DFT results

SrHf(AsO4)2 (C2/m, No. 12) | a learned potential, on slabs that it relaxed and DFT didn't | area-weighted surface energy of the Wulff shape (MLIP-relaxed slabs, no DFT relaxation) 0.83 J m⁻² | relative area of the predominant {hkl} family on the equilibrium crystal shape (ECS), from MLIP-optimized slabs without DFT reoptimization 49 % | Wulff shape flatness (MLIP-relaxed slabs, no DFT relaxation) 1.3 | elongation of the equilibrium crystal shape from slabs relaxed with a machine-learned potential rather than DFT 1.32 | equilibrium morphology sphericity (slabs optimised by ML potential, not by DFT) 0.86